Computed values

## ScGaN<sub>2</sub> (Pmc2<sub>1</sub>)
rev-vdW-DF2 results
formation energy: -1.2 eV/atom

## MgTaPt<sub>2</sub> (P4/mmm)
PBEsol results
formation energy: -0.8 eV/atom

## CaZnAl (C2/m)
PBEsol results
formation energy: -0.3 eV/atom

## CaPb<sub>2</sub>Cl<sub>6</sub> (C2/m)
LDA results
remark: doubtful: it includes the strain energy of another functional's geometry
formation energy: -1.7 eV/atom

## SnGe5Pb2 (Cmm2)
rVV10 results
formation energy: 0.2 eV/atom

## LaZnSi (I4<sub>1</sub>md)
r²SCAN results
formation energy: -0.7 eV/atom

## SrCaSe6 (P-4)
AM05 results
formation energy: -1.0 eV/atom

## Rb<sub>3</sub>WO<sub>3</sub>F<sub>3</sub> (R3)
HSE06 results
formation energy: -2.6 eV/atom

## In<sub>4</sub>GaN<sub>2</sub>Sb<sub>3</sub> (R3m)
PBEsol results
formation energy: 0.3 eV/atom

## NbNi<sub>4</sub> (I4/m)
SCAN+rVV10 results
formation energy: -0.2 eV/atom

## RuRh<sub>3</sub> (Pm-3m)
r²SCAN results
formation energy: 0.0 eV/atom

## AuPO4 (C2/c)
r²SCAN results
formation energy: -1.4 eV/atom

## B<sub>2</sub>NP (P-4m2)
r²SCAN results
formation energy: -0.4 eV/atom

## SrBiBS<sub>4</sub> (C2/m)
MACE-MPA-0 (machine-learned potential) results
formation energy: -0.9 eV/atom

## GeSi<sub>5</sub> (Imm2)
LDA results
remark: doubtful: it includes the strain energy of another functional's geometry
formation energy: 0.0 eV/atom

## Y<sub>2</sub>CoGe (Amm2)
r²SCAN results
formation energy: -0.5 eV/atom

## Hf<sub>3</sub>VN<sub>4</sub> (Pmm2)
rev-vdW-DF2 results
remark: doubtful: it includes the strain energy of another functional's geometry
formation energy: -1.8 eV/atom

## Mg5Sn3Se8 (R-3m)
PBEsol results
formation energy: -0.9 eV/atom

## IrCuAl<sub>2</sub> (Cmme)
r²SCAN results
formation energy: -0.7 eV/atom

## AgTlSTe (I2<sub>1</sub>2<sub>1</sub>2<sub>1</sub>)
PBEsol results
formation energy: -0.1 eV/atom

## BaFeTeO<sub>6</sub> (P312)
r2SCAN+rVV10 results
formation energy: -1.8 eV/atom

## BaZrN2 (I-42d)
PBEsol results
formation energy: -1.4 eV/atom

## Hg<sub>3</sub>Cu (I4/mmm)
PBEsol results
formation energy: 0.2 eV/atom

## Ca6MgCd3Al2 (I4mm)
LAK results
remark: doubtful: it includes the strain energy of another functional's geometry
formation energy: -0.2 eV/atom